Calculated properties

the gas-phase dissociation Bi(NMe2) → Bi + NMe2 was studied in ωB97M-V//ωB97X-D3(BJ) (remark: not checked against measurements; a ground state's spin is unsure), where its energy required to break the bond at T = 0 K equals 1.56 eV. gaseous NClBr2 (name: dibromochloroamine) was studied in B2GP-PLYP-D3(BJ)//ωB97X-D3(BJ) (remark: not checked against measurements), where its adiabatic ionization energy (AIE) equals 9.17 eV, its vertical electron affinity (VEA) equals 1.51 eV, its EA (adiabatic) equals 2.47 eV and its anion vertical electron detachment energy (VEDE) equals 3.40 eV.